With TPSS, we obtain for an atomically thin sheet of Sb2S3 an EA of 4.07 eV.
Calculations on an atomically thin sheet of PtSe2 with PBEsol+SOC yield an EA of 4.34 eV.
With GGA-PBE, we obtain for an atomically thin sheet of InGaS2 (remark: doubtful) an EA of 4.76 eV.
With GGA-PBE, we obtain for a sheet of GeSb2Te4 (remark: doubtful) an EA of 4.83 eV.
With r²SCAN, we obtain for an atomically thin sheet of VS2 an EA of 5.79 eV.
With HSE06@PBE, we obtain for an atomically thin sheet of WMo3SSe7 (biaxial in-plane strain ε = -2%) (remark: doubtful) an EA of 3.39 eV.
With GGA-PBEsol, we obtain for an atomically thin sheet of Hf2ZrS2Se4 (+2.25% in-plane uniaxial strain perpendicular to the shortest lattice vector, other dimensions fixed) an EA of 5.07 eV.
Calculations on an atomically thin sheet of WS2 with GGA-PBEsol yield an EA of 3.62 eV.
With MS2, we obtain for an atomically thin sheet of Mo4Se7S (biaxial in-plane strain ε = +2%) (remark: doubtful) an EA of 4.16 eV.
With HSE06@PBE, we obtain for an atomically thin sheet of MoSeTe (biaxial in-plane strain ε = -1.2%) (remark: doubtful) an EA of 3.77 eV.
With SCAN, we obtain for a sheet of Mo2S3Se (+1.5% uniaxial strain along a shortest lattice vector, other dimensions held) (remark: doubtful) an EA of 4.27 eV.
With vdW-DF-cx, we obtain for an atomically thin sheet of Sn3Se5Te (remark: doubtful) an EA of 5.28 eV.
With GGA-PBEsol, we obtain for an atomically thin sheet of Hf2TeSeS2 (biaxial in-plane strain ε = +1.5%) an EA of 5.00 eV.
Calculations on an atomically thin sheet of CaSnF2I2 with HSE (remark: doubtful) yield an EA of 3.16 eV.
Calculations on a sheet of Cd2AsI with HSE (remark: doubtful) yield an EA of 3.57 eV.
Calculations on a sheet of CrPCl (+1% uniaxial strain in its plane, at right angles to a shortest lattice vector) with HSEsol (remark: doubtful) yield an EA of 5.31 eV.
Calculations on an atomically thin sheet of Sc2SeTe2 with GGA-PBE (remark: doubtful) yield an EA of 4.62 eV.
With HSEsol, we obtain for a sheet of WMoTe4 an EA of 3.64 eV.
With HSE, we obtain for an atomically thin sheet of Si4N4Cl3Br (remark: doubtful) an EA of 3.11 eV.
With optB88-vdW, we obtain for a sheet of TiSnS4 (on the lattice of ZrSnS4) an EA of 6.58 eV.
With LAK, we obtain for a sheet of GeSe (on the lattice of GeTe) an EA of 4.39 eV.
With GGA-PBE, we obtain for an atomically thin sheet of MoTe2 an EA of 3.81 eV.
With PBE+SOC, we obtain for a sheet of SnSb2Te4 (-1% biaxial strain in its plane) an EA of 4.21 eV.
Calculations on an atomically thin sheet of AsSbSeTe2 with rSCAN yield an EA of 4.34 eV.